First-principles data

Formula; Space group; Case; Theory; Remark; Result
Zr2Al2O7 in the amorphous state; -; reaction Zr-O + HBr → Zr-Br + H-O of one molecule with one Zr-O bond, for cleavage of one typical Zr–O bond of length 2.19 Å, Zr center bound to 7 O, departing O bound to 1 Al and 3 Zr, angles at O of 101°, 105° and 114° to the bond; r²SCAN+rVV10; "this method missed its lab check on reaction energies; a learned potential made the glass; other bonds change too; the search is unsure in glasses with a metal; the attacked bond doesn't fully break"; "ΔG of reaction at 25 °C, 1 bar per gas 4.06 eV; ΔG of reaction at 400 °C, 1 bar per gas 4.71 eV; ΔG of reaction at 900 °C, 1 bar per gas 5.57 eV"
amorphous indium gallium zinc oxide with an atomic ratio of In:Ga:Zn = 2:1:1; -; "O atom (bonded to 3 In and 1 Zn; 3.95 Å from the defect) at an O vacancy holding two H (charge 0; as two H on metals; the missing O was bonded to 1 In, 2 Ga and 1 Zn; nearest metals Ga at 1.7 Å, Zn at 1.8 Å, In at 2.2 Å, Ga at 3.1 Å and In at 3.7 Å)"; HSE06 on r²SCAN geometries; "such values missed their lab check; a learned potential made the glass"; electric quadrupole coupling constant C_Q of the O-17 nucleus 2.76 MHz
diamond cubic Si; Fd-3m; B on Si's site next to Te on Si's site, charge 0, spin 1/2, about Cs symmetry, nucleus: Te with 1 B at 2.40 Å and 3 Si at 2.64 to 2.66 Å, part of the defect, 2.66 Å from the atom with the most spin; DD-PBE0 on HSE06 geometries; "the cell is far too small for this state; sensitive to the k-mesh"; integrated spin magnetization in the atom's Voronoi volume 0.019 electrons
subsurface boron occupying an interstitial position in Mo(111); -; most stable subsurface site at depths of 2.15 to 4.3 Å, 1.9 B per nm²; RPBE on rescaled rev-vdW-DF2 geometries; the same calculation in rev-vdW-DF2 missed its lab check on pure metals; "energy of absorption per B atom from BH3 gas with release of 3/2 H2 gas (negative if exothermic) 0.48 eV; relative energy vs. surface B 1.35 eV"
α-Al2O3(1-102) following HF adsorption on the bare surface to θ = 0.8 nm⁻²; -; 1.22 nm² surface cell; r²SCAN+rVV10; from a provisional projection; "initial-state average ICOHP of the back bonds to O left unbroken, for surface Al that gains 1 added F neighbors -5.00 eV; bond-averaged ICOHP for intact back bonds from surface Al with 1 added F to neighboring O, after modification -3.98 eV"
indium gallium oxide (amorphous, 1 In per 1 Ga); -; 36 In atoms, quenched sample no. 5, free of defects; r²SCAN with semicore states; "such values missed their lab check, which had only other elements; a learned potential made the glass"; "mean absolute ¹¹⁵In NQCC (C_Q) over all In nuclei 211 MHz; mean absolute value of C_Q (e²qQ/h) for ¹¹⁵In in the 20 InO5 polyhedra 211 MHz; mean absolute value of C_Q (e²qQ/h) for ¹¹⁵In in the 15 InO6 polyhedra 207 MHz"
indium gallium zinc oxide; -; recoiling O atom, layered Ga/Zn-ordered structure (b < a < c), PKA bonded to 2 Ga and 2 Zn, 182-atom supercell at 0 K, recoil along [0.39 -1 -0.17], 62° from aiming at a bonded neighbour, passing 0.5 Å from the O atom 4.2 Å ahead, one trajectory after a 14.3 eV recoil; PBEsol on r²SCAN geometries; "not checked against measurements; may be off, as a trajectory didn't conserve energy well; may depend on the k-points and the cell's size"; maximum potential energy along the trajectory relative to the perfect crystal 9.89 eV
rutile tin(IV) oxide; -; Ni substitutional on Sn, charge -2, spin 1, about D2h symmetry, nucleus: O with 2 Sn at 2.01 Å and 1 Ni at 2.08 Å, 2.08 Å from the atom with the most spin, mean of 2 alike; r²SCAN on HSE06 geometries; -; "quadrupolar coupling constant χ of oxygen-17 6.33 MHz; integrated spin magnetization in the atom's Voronoi volume 0.031 electrons"
bare GaAs(110) surface; -; "surface Ga atom (bonded to 3 As, and to Cl of the adsorbate; 0.4 Å below the adsorbate-free surface's top heavy atom; one of 2 alike) beside intact adsorbed TiCl4, adsorbate coverage of 0.74 per nm²"; HSE06 ΔSCF on r²SCAN+rVV10 geometries; "its lab check passed, but had no case like this; its calibration, in a metal, may not carry over"; Ga 2p3/2 binding energy (referenced to the vacuum level of the adsorbate-free surface, calibrated to one measured line) 1122.19 eV
Ca-substituted ZnS in the rocksalt structure (Ca cation-site fraction 50%); -; zero stress, one Zn24Ca24S48 special quasirandom structure (SQS); HSE06 on r²SCAN+rVV10 geometries; this method missed its lab check; calculated band gap (counting any defect levels) 3.04 eV
amorphous indium gallium zinc oxide with an atomic ratio of In:Ga:Zn = 1:1:4; -; Zn atom (bonded to 4 O at 1.93 to 1.98 Å), quenched sample no. 5, free of defects; LAK on r²SCAN geometries; "such values missed their lab check; a learned potential made the glass"; ⁶⁷Zn quadrupolar coupling constant C_Q -17.3 MHz
α-cristobalite SiO2(101) with 4.9 single silanols per nm²; -; "band of the Si-O stretch of OH bonded to Si (mixed with the bend of OH bonded to Si; motion of the slab's own bonds; 5 modes per cell) at the reacting site before the step Y-O-H* + HfCl4 → Y-O-HfCl3* + HCl (earlier: YCp3 binds at O-H and loses Cp as CpH, then H2O replaces the grafted group's Cp with OH, releasing CpH (twice)), 1.6 nm² cell"; r²SCAN+rVV10; "such values missed their lab check in r2SCAN+rVV10; one OH had gained or lost an atom beforehand, which the equation doesn't show; noisy force constants"; "intensity-weighted centroid of the harmonic frequencies 916 1/cm; ω_harm (D in place of H) 874 1/cm"
short-circuited TiN(111)/wz-AlN(0001)/TiN(111) heterostructure with each electrode terminated by its Ti plane; -; 8 cation planes thick, rock-salt TiN strained to fit the film, abrupt single-domain model, with 1/3 N removed for each outermost cation at its top interface, at the bottom electrode; PBEsol with a finer k-mesh on r²SCAN+rVV10 geometries; "the same calculation in r2SCAN+rVV10 missed its lab check; sensitive to spin; includes any change in the interface's bonding"; change in electron Schottky barrier height on polarization reversal (P away from minus toward the electrode) -0.27 eV
Ge dangling bond bonded to two Si atoms and one Ge atom near the interface between SiO2 and fully relaxed Si0.75Ge0.25(001); -; 0.9 Å into the Si0.75Ge0.25 from interface 1, total charge +1, reaction: Ge-H → bare Ge + H in a nearby bond; r2SCAN; "one path at one site in one model; the products have a lower arrangement; only H's modes are counted; the same calculation in HSE06 missed its lab check"; "change in forward barrier height due to zero-point energy, for hydrogen -0.058 eV; zero-point vibrational energy (ZPVE) correction to the forward barrier height, deuterium case -0.041 eV; ZPE correction to the reverse activation energy (H) -0.063 eV; zero-point energy correction to the reverse barrier for deuterium -0.045 eV; ΔZPE of reaction for H 0.005 eV; difference in zero-point energy between products and reactants, with deuterium 0.003 eV"
adsorbate-free (100) surface of Si0.5Ge0.5 with p(2×2)-ordered tilted dimers; -; C atom (bonded to 3 H and C) of intact adsorbed EtSH, adsorbate coverage of 0.82 per nm²; PBEsol ΔSCF on r²SCAN+rVV10 geometries; "its lab check passed, but had no case like this; one random arrangement of the alloy"; C 1s binding energy (referenced to the vacuum level of the adsorbate-free surface, calibrated to one measured line) 290.31 eV
monoclinic HfO2; P21/c; In on Hf's site next to interstitial Cu, charge -1, spin 1/2, about C1 symmetry, nucleus: Cu with 3 O at 1.96 to 2.27 Å, 1 In at 2.58 Å and 3 Hf at 2.58 to 2.76 Å, part of the defect and with the most spin; r²SCAN on HSE06 geometries; "not checked against measurements; this charge is never the stable one"; nuclear quadrupole coupling constant e²qQ/h of ⁶³Cu -42.2 MHz